Calculated properties

DFT (r2SCAN) run on AlInS3 [P6_1] finished: electron mass m* in the basal (ab) plane = 0.76 m_e, effective electron mass in the c direction = 0.77 m_e